DFT results

HgZnSe2 (P3m1) / MACE-MPA-0 (machine-learned potential) / mean atomic volume 27.2 Å3/atom